## (010) InPRb surface [C2/m, #12], thickness t = 8.3 Å
DFT (r2SCAN) results
electron affinity: 1.90 eV

## (010) CuGaZn₃ surface [Cmcm, #63], thickness t = 11.5 Å
DFT (LDA) results
remark: doubtful: it includes the strain energy of another functional's geometry
surface energy σ: 1.60 J/m²

## Al₂As₃B [I4̄m2, #119], substitutional Si impurity at the B site, 1 of 5 replaced
DFT (r2SCAN) results
remark: doubtful
total magnetization of the cell: 0.259 Bohr magnetons
largest atomic spin magnetic moment: 0.031 Bohr magnetons

## Ba₂Li₂S₅Zr [C2/m, #12], substitutional Pt impurity at the Li site, 1 of 6 replaced
DD-r2SCANH results
remark: doubtful
calculated largest E_g near the Fermi energy: 1.478 eV

## AlCoMn₂ [F4̄3m, #216]
BEEF-vdW results
remark: doubtful: the moment doesn't fit the electron count, so bands are partly filled on this k-mesh
largest atomic spin magnetic moment: 3.179 Bohr magnetons

## Se₄SnTa [C2/m, #12]
DFT (LDA) results
DOS near E_F (about ±0.2 eV): 0.398 states/eV per atom

## Sr3RhIn3Sn2 [P-62m], (10-10) surface, 13.3 Å film
r2SCAN+SOC results
remark: doubtful: it includes the strain energy of another functional's geometry
surface energy σ: 0.69 J/m²

## Bi₂Pd [Fm3̄m, #225]
MS-B86bl results
DOS near E_F (about ±0.4 eV): 0.381 states/eV per atom